Within Boltzmann equation in PET-MAD, on a structure that the potential relaxed and DFT didn't, PtNa₂S₂ in Cmc2₁, No. 36 (temperature: 300) is found to have a share of the lattice thermal conductivity that is tunnelling between modes at 300 K by the Boltzmann equation in a learned potential of 6 %, a share of the heat-carrying phonons' scattering that is by four-phonon collisions at 300 K by the Boltzmann equation in a learned potential of 17 % and a free path beyond which half of the heat is carried at 300 K by the Boltzmann equation in a learned potential of 13.5 nm.
TaCu₂AgSe₄ in P4̄2m, No. 111 (temperature: 300) was studied in Boltzmann equation in PET-MAD, on a structure that the potential relaxed and DFT didn't, where its share of the lattice thermal conductivity that is tunnelling between modes at 300 K by the Boltzmann equation in a learned potential equals 5 %, its share of the heat-carrying phonons' scattering that is by four-phonon collisions at 300 K by the Boltzmann equation in a learned potential equals 39 % and its free path beyond which half of the heat is carried at 300 K by the Boltzmann equation in a learned potential equals 38.0 nm.
HfHgNa₂O₄ in P2/c, No. 13 (temperature: 300) was studied in Boltzmann equation in PET-MAD, on a structure that the potential relaxed and DFT didn't, where its share of the lattice thermal conductivity that is tunnelling between modes at 300 K by the Boltzmann equation in a learned potential equals 10 %, its share of the heat-carrying phonons' scattering that is by four-phonon collisions at 300 K by the Boltzmann equation in a learned potential equals 7 % and its free path beyond which half of the heat is carried at 300 K by the Boltzmann equation in a learned potential equals 15.8 nm.
Within Boltzmann equation in PET-MAD, on a structure that the potential relaxed and DFT didn't, TiCu₂Tl₂Se₄ in P4₂/mcm, No. 132 (temperature: 300) is found to have a share of the lattice thermal conductivity that is tunnelling between modes at 300 K by the Boltzmann equation in a learned potential of 24 %, a share of the heat-carrying phonons' scattering that is by four-phonon collisions at 300 K by the Boltzmann equation in a learned potential of 25 % and a free path beyond which half of the heat is carried at 300 K by the Boltzmann equation in a learned potential of 2.1 nm.